Calculations on rhombohedral TiW4Ta2 (R-3m) with PET-OMat-S (machine-learned potential) yield a shear modulus (Hill average) of 64.68 GPa, a Young's modulus (Hill average) of 177.3 GPa, an elastic constant C11 of 310.7 GPa, an elastic constant C12 of 185.7 GPa, an elastic constant C13 of 188.1 GPa and an elastic constant C33 of 314.8 GPa. With Stillinger-Weber (force field), we obtain for Zn4Cd2Te5Se (Cm) a shear modulus (Hill average) of 22.48 GPa, a Young's modulus (Hill average) of 59.08 GPa, a highest zone-centre vibration of the computed cell of 292.1 cm⁻¹, an energy of mixing from Cd6Te5Se and Zn6Te5Se in the Cm structure of 8.305 meV/atom, a Poisson's ratio (Hill average) of 0.314 and a longitudinal speed of sound in a polycrystal of 3.807 km/s. With Stillinger-Weber (force field), we obtain for orthorhombic ordered Zn0.75Hg0.25S0.75Se0.25 (Amm2) a shear modulus (Hill average) of 31.35 GPa, a Young's modulus (Hill average) of 83.81 GPa, a highest zone-centre vibration of the computed cell of 444.6 cm⁻¹, a Poisson's ratio (Hill average) of 0.337, a longitudinal speed of sound in a polycrystal of 4.846 km/s and a transverse speed of sound in a polycrystal of 2.404 km/s. Calculations on trigonal Ta3TiC2P2 (P3m1) with MACE-MPA-0 (machine-learned potential) yield a shear modulus (Hill average) of 139.5 GPa, a Young's modulus (Hill average) of 352.8 GPa, an elastic constant C11 of 424.0 GPa, an elastic constant C12 of 140.9 GPa, an elastic constant C13 of 187.5 GPa and an elastic constant C33 of 366.2 GPa. Calculations on monoclinic Cd4Mg2TeSSe4 (C2/m) with PET-MAD-S 1.6 (machine-learned potential) yield a shear modulus (Hill average) of 32.63 GPa, a Young's modulus (Hill average) of 83.49 GPa, a highest zone-centre vibration of the computed cell of 227.8 cm⁻¹, a Poisson's ratio (Hill average) of 0.279, a longitudinal speed of sound in a polycrystal of 4.230 km/s and a transverse speed of sound in a polycrystal of 2.341 km/s. With MACE-MPA-0+D3(BJ) (machine-learned potential), we obtain for orthorhombic ordered Rb0.5K0.5Sr0.75Ca0.25Bi (Fmm2) a shear modulus (Hill average) of 8.01 GPa, a Young's modulus (Hill average) of 20.92 GPa, a Poisson's ratio (Hill average) of 0.305, a longitudinal speed of sound in a polycrystal of 2.496 km/s, a transverse speed of sound in a polycrystal of 1.322 km/s and an elastic Debye temperature of 126.7 K. Calculations on rhombohedral ZrZnO3 (R-3) with rigid-ion Morse (force field) yield a shear modulus (Hill average) of 48.03 GPa, a Young's modulus (Hill average) of 130.1 GPa, an elastic constant C11 of 283.7 GPa, an elastic constant C12 of 117.8 GPa, an elastic constant C13 of 84.35 GPa and an elastic constant C33 of 214.7 GPa. With PET-OMat-S (machine-learned potential), we obtain for rhombohedral LiNaRbP (R3m) a shear modulus (Hill average) of 7.93 GPa, a Young's modulus (Hill average) of 20.31 GPa, an elastic constant C11 of 43.37 GPa, an elastic constant C12 of 10.61 GPa, an elastic constant C13 of 3.83 GPa and an elastic constant C33 of 23.85 GPa. With PET-OMat-S (machine-learned potential), we obtain for orthorhombic Bi2BaS4 (Cmcm) a shear modulus (Hill average) of 20.55 GPa, a Young's modulus (Hill average) of 54.50 GPa, a Poisson's ratio (Hill average) of 0.326, a longitudinal speed of sound in a polycrystal of 3.719 km/s, a transverse speed of sound in a polycrystal of 1.888 km/s and an elastic Debye temperature of 207.1 K. With PET-MAD-S 1.6 (machine-learned potential), we obtain for monoclinic Ta2CaO6 (C2/m) a shear modulus (Hill average) of 52.16 GPa, a Young's modulus (Hill average) of 134.0 GPa, a highest zone-centre vibration of the computed cell of 845.2 cm⁻¹, a Poisson's ratio (Hill average) of 0.284, a longitudinal speed of sound in a polycrystal of 5.081 km/s and a transverse speed of sound in a polycrystal of 2.790 km/s. Calculations on rhombohedral Sc2GeC (R3m) with MACE-MPA-0 (machine-learned potential) yield a shear modulus (Hill average) of 57.47 GPa, a Young's modulus (Hill average) of 143.2 GPa, an elastic constant C11 of 174.8 GPa, an elastic constant C12 of 69.04 GPa, an elastic constant C13 of 40.05 GPa and an elastic constant C33 of 199.4 GPa. With PET-OMAD-S (machine-learned potential), we obtain for CuAsN2 (I-42d) a shear modulus (Hill average) of 63.45 GPa, a Young's modulus (Hill average) of 168.3 GPa, an elastic constant C11 of 215.6 GPa, an elastic constant C12 of 149.7 GPa, an elastic constant C13 of 127.7 GPa and an elastic constant C33 of 213.1 GPa.